{"formula": "gaseous WO2", "xc": "PBE0-D3(BJ)", "energy of the triplet relative to the broken-symmetry singlet [kJ/mol]": 12.4}